Calculations on mercury zinc sulfide (HgZn3S4) (P3m1) with DFT (LDA) yield an electron effective mass of 0.11 m_0.

Calculations on Mg3CdGe4O8 (Pm) with DFT (LDA) yield an electron effective mass of 0.68 m_0.

With PET-MAD-S 1.6 (machine-learned potential), we obtain for molybdenum phosphide (P63/mmc) (initialized in the P63/mmc phase) an energy relative to the WC-type phase of 7.20 meV atom⁻¹.

Calculations on a nanosheet of indium oxychloride (+2.4% equibiaxial in-plane strain) with optB88-vdW yield an electron affinity χ of 5.74 eV.